{"compound": "pre-reactive complex for gas-phase ligand exchange between W(CH3)3Br2 and Al(CH3)3 to form W(CH3)4Br and Al(CH3)2Br", "system": "in the doublet electronic state", "method": "ωB97X-D3(BJ)", "Al-Br internuclear distance for the bond formed in going from reactants to products [Å]": 2.67, "Mayer bond order of the Al–Br bond formed in the reaction": 0.30}
{"compound": "intermediate formed when BBr3 undergoes gas-phase ligand exchange with Al(CH3)2Cl to yield BBr2Cl and Al(CH3)2Br", "system": "in the singlet state, with the new bonds and those yet to be cleaved", "method": "ωB97X-D3(BJ)", "Al-Br internuclear distance for the bond formed in going from reactants to products [Å]": 2.46, "Mayer bond order of the Al–Br bond formed in the reaction": 0.60}